Computed values

Fe(NH3)2PO4 [P21/c]
functional: r²SCAN+U
distance to the next valence band of its spin: 0.00 eV

C14H15ClO2S [P-1]
functional: r²SCAN+rVV10
mean electron mass: 4.50 electron masses